DFT results

With evGW0@r2SCAN, we obtain for barium cyanamide in R-3m ((0001) plane strained biaxially by -1%) a calculated min. direct gap of 5.859 eV.